DFT results

[r²SCAN] ordered CaPb2Te1.5Se1.5 (space group Pmmm, #47), superlattice with a 1 + 1 repeat: reciprocal of the direction-averaged inverse hole effective mass = 0.207 mₑ
[r²SCAN] SrTiO3 (space group Amm2) (remark: doubtful): reciprocal of the direction-averaged inverse hole effective mass = 1.151 mₑ
[SCAN] ordered AgAl0.5Ga0.5S2 (space group I-4, #82), superlattice with a 1 + 1 repeat: reciprocal of the direction-averaged inverse hole effective mass = 0.756 mₑ
[LDA] ordered Ba0.5Sr0.5MgO4 (space group C2, #5), superlattice with a 1 + 1 repeat: reciprocal of the direction-averaged inverse hole effective mass = 2.071 mₑ
[r²SCAN] Sr2MnZnO2Se2 (space group P3m1, #156): reciprocal of the direction-averaged inverse hole effective mass = 0.543 mₑ, highest spin magnetic moment among all atomic sites = 4.362 μ_B, optical transition energy (median) = 6.613 eV
[r²SCAN] ScAlTe3 (space group Pmm2, #25), superlattice with a 2 + 2 repeat: reciprocal of the direction-averaged inverse hole effective mass = 0.745 mₑ
[LDA+U] Sr2MnZnO2SeS (space group P3m1), 1 + 1 superlattice: reciprocal of the direction-averaged inverse hole effective mass = 0.573 mₑ, highest spin magnetic moment among all atomic sites = 4.371 μ_B
[TPSS] CsAlBiH (space group P3m1, #156) (remark: doubtful): reciprocal of the direction-averaged inverse hole effective mass = 0.108 mₑ
[HSEsol] MgAs2 (space group I4122): reciprocal of the direction-averaged inverse hole effective mass = 0.310 mₑ
[r2SCAN+D3(BJ)] 4H-SnS2 (remark: doubtful): reciprocal of the direction-averaged inverse hole effective mass = 1.393 mₑ
[r²SCAN] LiScS2 (space group P3m1, #156): reciprocal of the direction-averaged inverse hole effective mass = 0.525 mₑ, optical transition energy (median) = 5.495 eV
[r²SCAN] ordered La2Se1.5S1.5 (space group Pm, #6), superlattice with a 1 + 1 repeat: reciprocal of the direction-averaged inverse hole effective mass = 0.861 mₑ, optical transition energy (median) = 5.447 eV
[r²SCAN] LaScAl2O6 (space group P4/mmm, #123), superlattice with a 1 + 1 repeat: reciprocal of the direction-averaged inverse hole effective mass = 0.861 mₑ
[GLLB-SC] TiO2 (space group I41/amd, #141) (remark: doubtful): reciprocal of the direction-averaged inverse hole effective mass = 1.660 mₑ [lab value: TiO2 (anatase, I41/amd): hole mass = 0.8 m_e]
[GGA-PBEsol] LiLa2AuO2TeS (space group Pm, #6), superlattice with a 2 + 2 repeat: reciprocal of the direction-averaged inverse hole effective mass = 0.458 mₑ
[BLYP] Al2NbVO8 (space group Pmma, #51), superlattice with a 2 + 2 repeat: reciprocal of the direction-averaged inverse hole effective mass = 1.608 mₑ
[r²SCAN] AgGaS2 (space group P3m1, #156): reciprocal of the direction-averaged inverse hole effective mass = 0.562 mₑ
[GFN1-xTB (tight binding)] B4SbAsP2 (space group Pm, #6), superlattice with a 1 + 1 repeat: reciprocal of the direction-averaged inverse hole effective mass = 0.254 mₑ, G_VRH = 117.1 GPa, isotropic Young's modulus in the Voigt–Reuss–Hill (VRH) scheme = 277.6 GPa, maximum phonon frequency at Γ (simulation cell) = 772.3 cm^-1, Poisson's ratio from the Hill-averaged bulk and shear moduli = 0.185, Vickers hardness (empirical model) = 17.68 GPa
[HSE] ordered Cd0.5Hg0.5CN2 (space group R-3m, #166), superlattice with a 1 + 1 repeat (remark: doubtful): reciprocal of the direction-averaged inverse hole effective mass = 0.629 mₑ
[r²SCAN] NaSrZnBi (space group F-43m, #216): reciprocal of the direction-averaged inverse hole effective mass = 0.201 mₑ
[r²SCAN] delafossite CuGaO2 (space group R-3m) (remark: doubtful): reciprocal of the direction-averaged inverse hole effective mass = 1.884 mₑ
[r²SCAN] LaAlTeSe (space group Pm), 1 + 1 superlattice: reciprocal of the direction-averaged inverse hole effective mass = 0.276 mₑ, G_VRH = 30.50 GPa, isotropic Young's modulus in the Voigt–Reuss–Hill (VRH) scheme = 76.65 GPa, Poisson's ratio from the Hill-averaged bulk and shear moduli = 0.257, speed of sound (longitudinal, polycrystalline) = 4.097 km/s, v_t (polycrystal) = 2.344 km/s
[r²SCAN] CaIrO3-type MgGeO3: reciprocal of the direction-averaged inverse hole effective mass = 1.664 mₑ
[HSE] BaMgSbH (space group P4/nmm): reciprocal of the direction-averaged inverse hole effective mass = 0.402 mₑ
[r²SCAN] MgCN2 (space group R-3m, #166): reciprocal of the direction-averaged inverse hole effective mass = 1.167 mₑ
[GGA-PBEsol] ordered BaMo0.5W0.5O4 (space group I-4, #82), superlattice with a 1 + 1 repeat (remark: doubtful): reciprocal of the direction-averaged inverse hole effective mass = 3.001 mₑ
[r²SCAN] ordered RbIn0.5Ga0.5AsH (space group P3m1, #156), superlattice with a 1 + 1 repeat: reciprocal of the direction-averaged inverse hole effective mass = 0.224 mₑ
[MS1] ordered PbCd0.5Hg0.5S1.5Se0.5 (space group R3m, #160), superlattice with a 1 + 1 repeat: reciprocal of the direction-averaged inverse hole effective mass = 0.445 mₑ
[r²SCAN] TiGaRuIr (space group R-3m), 2 + 2 superlattice: reciprocal of the direction-averaged inverse hole effective mass = 0.341 mₑ
[r²SCAN] CdSiAsP (space group I212121, #24), superlattice with a 1 + 1 repeat: reciprocal of the direction-averaged inverse hole effective mass = 0.238 mₑ
[GGA-PBEsol] wurtzite MgS (space group P63mc): reciprocal of the direction-averaged inverse hole effective mass = 0.678 mₑ, G_VRH = 17.75 GPa, isotropic Young's modulus in the Voigt–Reuss–Hill (VRH) scheme = 48.33 GPa, second-order elastic constant C11 = 85.09 GPa, second-order elastic constant C12 = 50.52 GPa, second-order elastic constant C13 = 44.25 GPa
[HSE] LiLa2AuO2Te2 (space group P-4m2, #115): reciprocal of the direction-averaged inverse hole effective mass = 0.406 mₑ